Calculated properties

According to LAK on r2SCAN geometries, an In atom (bonded to 6 O; 2.68 Å from the defect) at interstitial H (charge +1; as a hydroxyl; nearest metals Zn at 2.3 Å, Zn at 2.5 Å, Zn at 2.5 Å, In at 2.6 Å and In at 2.7 Å) in non-crystalline In–Ga–Zn oxide with [In]:[Ga]:[Zn] = 3:1:2 (remark: such values missed their lab check, which had only other elements; a learned potential made the glass) has a ¹¹⁵In quadrupolar coupling constant C_Q of -105 MHz.

According to DD-PBE0 on HSE06 geometries, Ga incorporated on the Hf sublattice (Ga_Hf) in ordered Hf0.5Zr0.5O2 in #7 (polar orthorhombic phase, Hf and Zr in alternate (001) planes, charge +1, spin 1, about C1 symmetry, nucleus: Ga with 5 O at 1.90 to 2.04 Å, part of the defect, 2.01 Å from the atom with the most spin) (remark: a lower, rearranged state exists; the isotropic part lacks core polarization) has a ⁶⁹Ga isotropic hyperfine coupling of -48.3 MHz and a dipolar hyperfine coupling T(⁶⁹Ga) (A∥ = A_iso + 2T) of -0.62 MHz.

At the harmonic transition-state theory on rev-vdW-DF2 level, the reaction CNH2* → NH2* + C* on Al-terminated RuAl(100) (remark: this method missed its lab check on barriers) shows a base-10 logarithm of the forward reaction rate constant in s⁻¹ at 200 °C of 7.2, a base-10 logarithm of the forward reaction rate constant in s⁻¹ at 300 °C of 8.4, a base-10 logarithm of the forward reaction rate constant in s⁻¹ at 400 °C of 9.2 and a log10 of the backward rate constant in site⁻¹ s⁻¹ at 300 °C and unit coverages of 0.8.

At the LDA level, Si-substituted Pbca ZrO2 (antipolar orthorhombic), Si/(all cations) = 6.25% (in-plane cell vectors of the polar phase's (001) plane scaled by -1% biaxial strain, own orientation of lowest energy, one special quasi-random Zr30Si2O64 cell) (remark: not checked against measurements) shows an energy above the polar Pca2_1 film of 7.0 meV per formula unit.

According to scalar-relativistic MP2, a free pair of neutral potassium and iodine atoms (zero of energy at infinitely separated atoms, lowest electronic state obtained) (remark: not checked against measurements) has an interaction energy at a separation of 0.4 Å of 3231.9 eV, an interaction energy at a separation of 0.45 Å of 2358.2 eV, an interaction energy at a separation of 0.5 Å of 1773.9 eV, an interaction energy at a separation of 0.6 Å of 1030.6 eV, an interaction energy at a separation of 0.7 Å of 620.3 eV and an interaction energy at a separation of 0.8 Å of 398.9 eV.

According to r2SCAN+rVV10, Y- and Nb-codoped o-ZrO2 (Pca2₁), Y at 6.25% and Nb at 6.25% of the cation sublattice (in-plane cell vectors of the polar phase's (001) plane scaled by -2% biaxial strain, own orientation of lowest energy, one special quasi-random Zr28Y2Nb2O64 cell) has a volume per cation site of 33.99 Å³ and a mean in-plane stress (tensile positive) of -0.7 GPa.

According to ωB97M(2) with measured sublimation enthalpies and rev-vdW-DF2's formation energy of the solid, the reaction Ni(tmeda)Cl2(g) + 5/2 SiH3N(CH3)2(g) → NiSi2(s) + tmeda(g) + 1/2 SiCl4(g) + 5/2 CH3NCH2(g) + 5 H2(g) (tmeda: tetramethylethylenediamine) (remark: the same calculation in ωB97M-V missed its lab check) has an enthalpy of reaction at 298 K of 2.00 eV.

According to r²SCAN, Ca substituting for Ga at a prismatic stacking fault (PSF) on (11-20) in GaN in #186 (fault vector 1/2[1-101], defect charge q = -1) (remark: not checked against measurements) has a segregation energy at the site closest to the fault plane (negative = bound) of -0.488 eV.

According to harmonic transition-state theory on rev-vdW-DF2, iodine transfer from adsorbed Al(CH3CH(CH2)CH3)I to the Al-terminated Al3Ta(110) surface leaving adsorbed Al(CH3CH(CH2)CH3) (remark: this method missed its lab check on barriers; no saddle was found on the path) has a base-10 logarithm of the forward reaction rate constant in s⁻¹ at 200 °C of 9.8, a base-10 logarithm of the forward reaction rate constant in s⁻¹ at 300 °C of 10.5, a base-10 logarithm of the forward reaction rate constant in s⁻¹ at 400 °C of 11.0 and a log10 of the backward rate constant in site⁻¹ s⁻¹ at 300 °C and unit coverages of 13.1.

At the CCSD(T)//ωB97X-D3(BJ) level, gas-phase OsS3 fragmenting into OsS2 and atomic sulfur (remark: not checked against measurements; some of this molecule's thresholds have a large triples correction) shows a BDE(0 K) of 4.91 eV.

At the r2SCAN+rVV10 level, the reaction O-H* + O-Sn(NMe2)3* → (O)2Sn(NMe2)2* + HNMe2 (later ligand exchange; following O-H* + Sn(NMe2)4 → O-Sn(NMe2)3* + HNMe2; the grafted Sn is bonded to one O and one OH of the surface) on hydroxylated β-Ga2O3(010), with 5.8 terminal OH and 5.8 bridging OH per nm² (1.37 nm² cell) (remark: the initial surface has a lower form) shows a difference in zero-point energy between the separated products and the reactant state (products minus reactant) of 0.08 eV.

According to r²SCAN, interstitial H in a non-crystalline In-Ga-Zn mixed oxide (In:Ga:Zn = 1:3:6 by moles of metal) (two H–Zn bonds (1.62 Å, 1.83 Å), first O neighbour of H at 2.60 Å, defect in the -1 charge state) (remark: a learned potential made the glass; this method's wavenumbers just missed their lab check) has a highest harmonic wavenumber of H of 1535 1/cm and a Bader atomic charge of H of -0.44 e.